- InSe (I-42d): vdW-DF3-opt2 energy of formation -0.4 eV/atom; vs lab value: InSe (phase not stated): formation enthalpy = -118 kJ/mol (powder, 298.15 K, uncertainty 13 kJ/mol, auxiliary data not documented, oxygen combustion calorimetry)